Simulation summary

Compound & Space group & Theory & Energy relative to the composition-weighted average of Ag$_{2}$HgSnS$_{3}$Te and Li$_{2}$HgSnS$_{3}$Te in their Cm forms [meV per atom] \\
\hline
LiAgHgSnS$_{3}$Te & P1 & SG4 & -2.238 \\